formula; symmetry; system; functional; calculated energy band gap [eV]; experimental value
monoclinic Si (silicon); C2/m; uniaxial ε_[100] = +2%, ε⊥ = 0; vdW-DF2; 0.54; unstrained Si (adamantine, Fd-3m): band gap 1.12 eV (300 K)
monoclinic ordered ZnSe0.25S0.5Te0.25; Cm; under uniaxial strain of +2.4% in the [100] direction; DD-RSH-CAM; 1.98; -